Calculated properties

Formula & Space group & System & Method & Electron mobility μn in the solar cell [cm2/V·s] & Hole mobility in the cell [cm2/V·s] \\
\hline
tetragonal Ag2 Mg1 Si1 Te4 & No. 82 & light: sun, lifetime: 1, gap: HSE06, bands: semilocal & AMSET (on r²SCAN's bands) & 221.7 & 72.5 \\